First-principles data

Formula, Space group, System, Functional, Remark, Result
rocksalt TiN, Fm-3m, -, DFT-LDA, -, D(E) averaged from about 0.4 eV below to about 0.4 eV above EF 0.404 states/eV per atom
AlB2-type VB2, P6/mmm, -, TPSS, -, D(E) averaged from about 0.4 eV below to about 0.4 eV above EF 0.371 states/eV per atom
LaSn2Pb, P4/mmm, -, DFT-LDA, doubtful, D(E) averaged from about 0.4 eV below to about 0.4 eV above EF 0.538 states/eV per atom
CsCl-type TiRu, -, -, DFT (PBEsol), -, D(E) averaged from about 0.4 eV below to about 0.4 eV above EF 0.289 states/eV per atom; Hill-averaged shear modulus GH 116.7 GPa; Hill-averaged Young's modulus 300.4 GPa; single-crystal elastic constant C11 450.5 GPa; single-crystal elastic constant C12 126.5 GPa; single-crystal elastic constant C44 93.54 GPa
pyrite-type PdSb2, -, -, DFT-LDA, -, D(E) averaged from about 0.4 eV below to about 0.4 eV above EF 0.340 states/eV per atom
Sr5Pb3, I4/mmm, -, DFT (PBE), doubtful, D(E) averaged from about 0.4 eV below to about 0.4 eV above EF 0.640 states/eV per atom
NiGa, R-3m, -, DFT (PBE), -, D(E) averaged from about 0.4 eV below to about 0.4 eV above EF 0.445 states/eV per atom
B2 IrAl, Pm-3m, -, r2SCAN meta-GGA, doubtful, D(E) averaged from about 0.4 eV below to about 0.4 eV above EF 0.230 states/eV per atom
RhAl, R-3m, -, DFT (PBEsol), doubtful, D(E) averaged from about 0.4 eV below to about 0.4 eV above EF 0.287 states/eV per atom
Mg4AgAu3Sb4, P-43m, -, DFT (PBEsol), -, D(E) averaged from about 0.4 eV below to about 0.4 eV above EF 0.161 states/eV per atom; Hill-averaged shear modulus GH 24.60 GPa; Hill-averaged Young's modulus 66.61 GPa; highest Γ-point phonon frequency of the simulation cell 219.9 cm⁻¹; formation energy referenced to the F-43m phases of MgAgSb and MgAuSb 1.161 meV/atom; polycrystalline Poisson's ratio ν (Hill average) 0.354
Sc3PbSe4, Pm-3m, -, DFT (PBEsol), -, D(E) averaged from about 0.4 eV below to about 0.4 eV above EF 0.614 states/eV per atom; Hill-averaged shear modulus GH 36.81 GPa; Hill-averaged Young's modulus 95.28 GPa; highest Γ-point phonon frequency of the simulation cell 189.8 cm⁻¹; formation energy referenced to the Fm-3m phases of ScSe and PbSe 169.4 meV/atom; polycrystalline Poisson's ratio ν (Hill average) 0.294
Co2HfSi2, I4/mmm, -, r2SCAN meta-GGA, -, D(E) averaged from about 0.4 eV below to about 0.4 eV above EF 0.473 states/eV per atom
NbW, Pm-3m, "SL with (m, n) = (1, 1)", DFT-LDA, -, D(E) averaged from about 0.4 eV below to about 0.4 eV above EF 0.594 states/eV per atom; ħω_p (directional average) 8.542 eV; direction-averaged resistivity scaling figure of merit (ρ0λ) 6.522 10⁻¹⁶ Ω m²
AlB2-type NbB2, -, -, DFT (PBE), doubtful, D(E) averaged from about 0.4 eV below to about 0.4 eV above EF 0.333 states/eV per atom
AgPb3, Pm-3m, -, TPSS, -, D(E) averaged from about 0.4 eV below to about 0.4 eV above EF 0.423 states/eV per atom; highest Γ-point phonon frequency of the simulation cell 89.02 cm⁻¹
LaPdPb2, P4/mmm, -, DFT (PBEsol), -, D(E) averaged from about 0.4 eV below to about 0.4 eV above EF 0.609 states/eV per atom; Hill-averaged shear modulus GH 26.46 GPa; Hill-averaged Young's modulus 70.80 GPa; highest Γ-point phonon frequency of the simulation cell 149.9 cm⁻¹; polycrystalline Poisson's ratio ν (Hill average) 0.338; polycrystalline longitudinal sound velocity 3.147 km/s
RuRhAl2, P4/mmm, "SL with (m, n) = (2, 2)", LDA (VWN), -, D(E) averaged from about 0.4 eV below to about 0.4 eV above EF 0.415 states/eV per atom
Ta2MoB6, R-3m, -, rSCAN, -, D(E) averaged from about 0.4 eV below to about 0.4 eV above EF 0.369 states/eV per atom
PdPt3, Pm-3m, -, DFT (PBE), doubtful, D(E) averaged from about 0.4 eV below to about 0.4 eV above EF 1.567 states/eV per atom
Nb2MoB6, R-3m, -, r2SCAN meta-GGA, -, D(E) averaged from about 0.4 eV below to about 0.4 eV above EF 0.384 states/eV per atom; formation energy referenced to the P6/mmm phases of NbB2 and MoB2 2.669 meV/atom
AlB2-type ZrB2, P6/mmm, -, DFT-LDA, -, D(E) averaged from about 0.4 eV below to about 0.4 eV above EF 0.092 states/eV per atom
Sc2SbP, P4/mmm, -, DFT (PBE), -, D(E) averaged from about 0.4 eV below to about 0.4 eV above EF 0.153 states/eV per atom; formation energy referenced to the Fm-3m phases of ScSb and ScP 131.4 meV/atom
VW, Pm-3m, -, DFT (PBEsol), -, D(E) averaged from about 0.4 eV below to about 0.4 eV above EF 0.869 states/eV per atom; Hill-averaged shear modulus GH 70.09 GPa; Hill-averaged Young's modulus 193.2 GPa; highest Γ-point phonon frequency of the simulation cell 296.7 cm⁻¹; mixing energy relative to V and W in the Im-3m structure -81.71 meV/atom; polycrystalline Poisson's ratio ν (Hill average) 0.379
face-centered cubic Ti, -, -, PW91, -, D(E) averaged from about 0.4 eV below to about 0.4 eV above EF 1.609 states/eV per atom
BaCd3O4, Pm-3m, -, PBE+D3, doubtful, D(E) averaged from about 0.4 eV below to about 0.4 eV above EF 0.116 states/eV per atom
Mg2AgAu, P4/mmm, -, DFT (PBE), -, D(E) averaged from about 0.4 eV below to about 0.4 eV above EF 0.297 states/eV per atom
CaCrSe4, I41/amd, -, DFT (PBEsol), -, D(E) averaged from about 0.4 eV below to about 0.4 eV above EF 0.382 states/eV per atom
YZrB4, Pmmm, -, r2SCAN+rVV10, -, D(E) averaged from about 0.4 eV below to about 0.4 eV above EF 0.194 states/eV per atom
Zr3TaC4, Pm-3m, -, DFT (PBE), -, D(E) averaged from about 0.4 eV below to about 0.4 eV above EF 0.219 states/eV per atom
La3CdHg2, P-3m1, -, DFT (PBEsol), -, D(E) averaged from about 0.4 eV below to about 0.4 eV above EF 1.094 states/eV per atom; formation energy referenced to the Pm-3m phases of LaCd and LaHg 1.249 meV/atom
ScAu, R-3m, -, BLYP, -, D(E) averaged from about 0.4 eV below to about 0.4 eV above EF 0.861 states/eV per atom
rocksalt TaC, -, -, DFT (PBE), -, D(E) averaged from about 0.4 eV below to about 0.4 eV above EF 0.303 states/eV per atom